LDA predicts that CsRbWO<sub>4</sub> (space group I-4) has a mean electron effective mass of 0.51 m_e.